Simulation summary

At the r2SCAN meta-GGA level, PtPdF6 (No. 148) (-0.5% [0001] uniaxial strain) (remark: doubtful) shows a shortest F–X distance (X in the first shell) of 1.970 angstrom.